Within r2SCAN+rVV10, Tl2Pt3S4 (P2/m) is found to have a theoretical smallest direct gap of 0.44 eV. orthorhombic AlSi2P5 (Pmmn, No. 59) was studied in DFT-HSE06, where its theoretical smallest direct gap equals 0.63 eV.